{"compound": "Ta2C", "space_group": "P-3m1", "system": "Cu on C's site, rich limits set by the pure elements or spontaneous vacancies, ignoring other compounds", "method": "optB86b-vdW on r2SCAN geometries", "remark": "not checked against measurements", "Cu impurity formation energy in the Ta-rich limit, referenced to bulk Cu [eV]": 3.80, "Cu impurity formation energy in the C-rich limit, referenced to bulk Cu [eV]": 5.79}
{"compound": "a-InGaZnO4 (cooling rate 270 K/ps)", "system": "Ga atom (bonded to 4 O at 1.83 to 1.84 Å), quenched structure 2, no defects", "method": "r2SCAN meta-GGA", "remark": "such values missed their lab check; a learned potential made the glass; the sign means little, as η is near 1", "⁷¹Ga quadrupole coupling constant (C_Q) [MHz]": -13.2, "η (EFG)": 0.97}